Calculated properties

half-Heusler HfPtGe was studied in PET-MAD-S 1.6+D3(BJ) (machine-learned potential), where its atomic volume equals 18.9 A^3/atom.